Calculated properties

tetragonal Pt₄ZnAl₃ (space group I4/mmm, #139) by DFT (r2SCAN) -> formation energy per atom -0.91 eV atom⁻¹
trigonal Ti₁₀Sn₇ (space group P-31m, #162) by DFT (r2SCAN) -> formation energy per atom -0.39 eV atom⁻¹
monoclinic Cs₆HI₃Cl₂ (space group C2/m, #12) by r2SCAN+rVV10 -> formation energy per atom -1.68 eV atom⁻¹
Y3PtTe (space group P21/m) by r2SCAN+rVV10 -> formation energy per atom -1.15 eV atom⁻¹